Simulation summary

Formula & Case & Theory & Remark & Soft-mode frequency (E ∥ a) [cm-1] & b-axis soft-mode frequency [cm-1] & Soft-mode frequency ω$_s$ in the c direction [cm-1] & Fraction of the a-axis ionic permittivity due to the soft mode & Relative contribution of the soft mode to the lattice dielectric constant along b & Soft-mode fraction of the ionic dielectric tensor component ε$_{ion}$,cc \\
\hline
MgO in the rock-salt structure & coherently strained (001) film, biaxial ε$_∥$ = -2%, I4/mmm symmetry, referred to pseudocubic axes with b ≥ a & r2SCAN+rVV10 & this method missed its lab check; r2SCAN+rVV10 missed a lab check of how strain shifts anatase's soft mode & 479 & 479 & 362 & 1 & 1 & 1 \\
CaTiO$_3$ (perovskite) & (110) film at +2% biaxial strain, space group Pna21, pseudocubic axes a ≤ b & DFT (LDA) & the same calculation in r2SCAN+rVV10 missed its lab check; the cell is polar, so this may be a frozen ferroelectric's response; r2SCAN+rVV10 missed a lab check of how strain shifts anatase's soft mode & 120 & 120 & 128 & 0.43 & 0.43 & 0.64 \\
Al-doped rutile TiO$_2$ with 2 Al replacing Ti and 1 O vacancy per 8 formula units & lowest-energy configuration found, (101) film under +1% biaxial strain, space group P1, ideal rutile axes & DFT (LDA) & the same calculation in r2SCAN+rVV10 missed its lab check; r2SCAN+rVV10 missed a lab check of how strain shifts anatase's soft mode; undoped rutile TiO2 comes out much too soft & 270 & 261 & 130 & 0.15 & 0.10 & 0.27 \\
BaTiO$_3$ (perovskite) & (111) film at +2% biaxial strain, space group Cm, pseudocubic axes a ≤ b ≤ c & DFT (LDA) & the same calculation in r2SCAN+rVV10 missed its lab check; the cell is polar, so this may be a frozen ferroelectric's response; r2SCAN+rVV10 missed a lab check of how strain shifts anatase's soft mode & 159 & 152 & 152 & 0.18 & 0.20 & 0.20 \\
LaLuO$_3$ (perovskite) & coherently strained (001) film, biaxial ε$_∥$ = +3%, P21/m symmetry, referred to pseudocubic axes with b ≥ a & DFT (LDA) & the same calculation in r2SCAN+rVV10 missed its lab check; r2SCAN+rVV10 missed a lab check of how strain shifts anatase's soft mode & 75 & 69 & 126 & 0.18 & 0.33 & 0.16 \\
TiO$_2$ (anatase, 8 f.u. cell, 1 S in place of O) & stress-free, space group P1, the ideal anatase cell's axes a ≤ b & r2SCAN+rVV10 & this method missed its lab check; functionals give different space groups; the cell is polar, so this may be a frozen ferroelectric's response & 156 & 60 & 125 & 0.11 & 0.20 & 0.10 \\
TiO$_2$:Te (rutile, 1 Te_Ti in 16 f.u.) & stress-free, space group Fmm2, the ideal rutile cell's axes a ≤ b & r2SCAN+rVV10 & this method missed its lab check; functionals disagree on how polar it is; the cell is polar, so this may be a frozen ferroelectric's response; its symmetry isn't settled; undoped rutile TiO2 comes out much too soft & 0 & 0 & 31 & 0.79 & 0.79 & 0.78 \\
anatase polymorph of TiO$_2$ with 2 Ga and 1 Mo incorporated substitutionally at Ti sites for every 8 formula units & configuration: lowest energy found, stress: zero, space group: Cm, axes: ideal anatase with a ≤ b & DFT (LDA) & the same calculation in r2SCAN+rVV10 missed its lab check & 260 & 159 & 318 & 0.33 & 0.13 & 0.31 \\